First-principles data

Within PET-MAD-S 1.6 (machine-learned potential), Li$_{4}$AsH (I4$_{1}$/a) is found to have a bulk modulus of 27 GPa. Within r2SCAN, bismuth vanadate (P4/nbm) (+1.6% uniaxial strain along [100]) is found to have a calculated smallest direct gap of 1.696 eV. HfVN$_{2}$ (P4/mmm) (spins ferromagnetic) was studied in PBE, where its net moment equals 0.3 μB per atom. YSc$_{2}$Ga$_{3}$N$_{6}$ (C2) (+1.5% biaxial strain in the (010) plane) was studied in PBEsol, where its longest distance from N to its first shell of neighbours equals 2.380 Å and its strain normal to the (010) plane equals -0.789 %. TiSi$_{2}$O$_{6}$ (C2) (+0.75% biaxial strain in the (001) plane) was studied in PBE, where its hole mass (harmonic mean over directions) equals 2.774 m_e, its energy relative to the unstrained cell equals 0.141 meV/atom and its mean in-plane stress, positive in tension equals 0.505 GPa. NbW$_{3}$S$_{5}$Se$_{3}$ (Pm) (+2.25% biaxial strain in the (001) plane) was studied in PBE+D3(BJ), where its energy relative to the unstrained cell equals 13.76 meV/atom and its mean in-plane stress, positive in tension equals 5.269 GPa. When GaAsO4 (P3121) is measured, the formation enthalpy is -240.6 kcal/mol (298 K). quartz-type gallium arsenate was studied in MACE-MPA-0 (machine-learned potential), where its energy of formation equals -1.7 eV per atom. Within PBEsol, LaAl$_{2}$GaO$_{6}$ (R3) (on the lattice of InAl2GaO6) is found to have a lowest optical phonon at the zone centre (negative if imaginary) of 143.4 cm⁻¹. Within PBE, MnCdPI (P3m1) (on the lattice of MnNiPI) is found to have a density of states within about 0.2 eV of the Fermi level of 0.588 states/eV per atom, a mean Fermi velocity of 3.081 10⁵ m/s, a spin polarisation near the Fermi level of -9.83 % and a largest spin moment on one atom of 2.780 μB. In the lab, SnS2 (P-3m1) shows a bulk modulus of 27.9 GPa. 4H-tin disulfide (P6$_{3}$mc) was studied in PBE+D3, where its bulk modulus equals 36 GPa. chromium(II) oxide (P4$_{2}$/mmc) (+1.6% biaxial strain in the (001) plane) was studied in r2SCAN, where its strain normal to the (001) plane equals -1.163 %. Experiment gives NbN (phase not stated) a formation enthalpy of -56.2 kcal/mol (298 K). Within revPBE, zinc-blende niobium nitride (F-43m) is found to have an energy of formation of -0.8 eV per atom. rock-salt cerium monosulfide was studied in WC (remark: doubtful), where its density of states within about 0.2 eV of the Fermi level equals 2.084 states/eV per atom. RbAu4In6 (P-6m2) was studied in PBEsol, where its energy of formation equals -0.3 eV per atom. SrPbTi$_{2}$O$_{6}$ (I-42m) (+0.5% biaxial strain in the (001) plane) was studied in PBEsol (remark: doubtful), where its hole mass (harmonic mean over directions) equals 1.069 m_e. magnesium iodide (P4/mmm) was studied in PBE+D3(BJ) (remark: doubtful: the gap is so narrow that the bands may be crossed or inverted), where its calculated band gap equals 0.0 eV. Within PBEsol, ordered Ge$_{0.5}$Si$_{0.5}$C (Pmm2) is found to have a lattice constant a of 2.558 Å, a lattice constant b of 3.437 Å, a lattice constant c of 5.264 Å, a density of 4.475 g/cm³ and a mean distance to the nearest neighbour of 1.774 Å. TiSi3O8 (P3m1) was studied in LDA (remark: doubtful: it includes the strain energy of another functional's geometry), where its energy of formation equals -3.0 eV per atom. ordered Mg$_{2}$Sn$_{0.5}$Si$_{0.5}$O$_{4}$ (F-43m) (-2.4% biaxial strain in the (001) plane) was studied in SevenNet-0 (machine-learned potential), where its volume equals 10 Å³ per atom. Within HSE06, BaPbTi2O6 (P4/mmm) is found to have a calculated band gap of 3.1 eV. Sr$_{2}$ZnTeO$_{6}$ (C2/m) (-0.75% biaxial strain in the (001) plane) was studied in PET-MAD-S 1.6+D3(BJ) (machine-learned potential), where its volume equals 12 Å³ per atom. B20 nickel monosilicide (P2$_{1}$3) (+4.5% uniaxial strain along [110], other dimensions held) was studied in PET-OMat-S (machine-learned potential), where its energy relative to the unstrained cell equals 14.97 meV/atom and its uniaxial stress, positive in tension equals 8.654 GPa. ScGa$_{2}$AlO$_{6}$ (R3) was studied in WC, where its mean electron mass equals 0.37 electron masses. VMo$_{3}$Te$_{2}$S$_{6}$ (Pm) (+1.6% uniaxial strain along [100]) was studied in LDA, where its density of states within about 0.4 eV of the Fermi level equals 0.396 states/eV per atom, its energy relative to the unstrained cell equals 2.790 meV/atom and its uniaxial stress, positive in tension equals 2.593 GPa.